Computed values

## Pt2PdGe4 (R-3m), (11-20) surface, 6.0 Å film
AM05 results
work function Φ: 4.5 eV

## Au₆In₃Sb₂ (P2₁/c), (010) slab, 11.3 Å film
r²SCAN results
work function Φ: 4.4 eV

## V3Mo3Sb2 (R32), (10-10) surface, 10.1 Å film
r²SCAN results
work function Φ: 4.1 eV

## Ca₂Mg₃Zn (P6₃/mmc), (10-10) slab, 5.3 Å film
r²SCAN results
work function Φ: 3.1 eV

## La2AsTe (P4/mmm), (110) surface, 12.5 Å film
GGA-PBEsol results
work function Φ: 3.0 eV

## CaAgGe2, (010) film, about 8 Å thick (on the ordered crystal's own axes)
r²SCAN results
work function Φ: 4.1 eV

## InSbO₃, In-site Hg in a sheet, 1 in 6
HSE results
remark: doubtful: a missing or small moment may come from starting with too little spin, or none
work function Φ: 6.0 eV

## Zr₂Te (C2/m), (100) slab, 7.6 Å film
GGA-PBEsol results
work function Φ: 4.0 eV

## Mn₃N₂, thin (101)-oriented layer, about 11 Å thick, with Cd for the outermost Mn
vdW-DF-C09 results
work function Φ: 3.7 eV

## In2Al (Fddd), (010) surface, 4.8 Å film
vdW-DF results
work function Φ: 4.0 eV

## KOsOBr₄, K-site Sr in a sheet, 1 in 4
HSE results
remark: doubtful: this k-mesh is coarse for a metal
work function Φ: 6.7 eV

## SrLaCu₂As₂ (P-3m1), (11-20) slab, 8.3 Å film
SG4 results
work function Φ: 2.9 eV

## Sc2Ir3Ga (P-3m1), (10-10) surface, 11.5 Å film
r²SCAN+SOC results
work function Φ: 4.0 eV

## Sc₂PTe₂ (R-3m), two-dimensional (2D) nanosheet, 1 layer
HSE06+D3(BJ) results
work function Φ: 5.8 eV

## Nb₂O₃ (C2/c), (001) slab, 9.2 Å film
r²SCAN+D3(BJ)-ATM results
work function Φ: 4.0 eV

## Pd8Au (I4/mmm), (100) surface, 16.5 Å film
HSEsol results
work function Φ: 4.9 eV

## YAgSn (P63mc), (10-10) surface, 8.1 Å film
r²SCAN results
work function Φ: 4.5 eV

## Rh₅Ge₃, thin (100)-oriented layer, about 14 Å thick, with Pd for the outermost Rh
r²SCAN results
work function Φ: 4.5 eV

## MgScRhPt (F-43m), (110) slab, 8.9 Å film
r²SCAN results
work function Φ: 4.2 eV

## Mg₃RhCu₂ (P-3m1), (10-10) slab, 11.4 Å film
GGA-PBEsol results
work function Φ: 3.7 eV

## CaCuP₂, thin (100)-oriented layer, about 10 Å thick (on the ordered crystal's own axes)
r²SCAN results
work function Φ: 3.9 eV

## Nb₂Sn (I4/mmm), (001) slab, 9.1 Å film
r²SCAN results
work function Φ: 3.5 eV

## LaIrRhSnP (P4/nmm), (100) slab, 4.1 Å film
GGA-PBEsol results
work function Φ: 4.0 eV

## BaNiGa₃ (I4mm), (100) slab, 8.8 Å film
r²SCAN results
work function Φ: 3.4 eV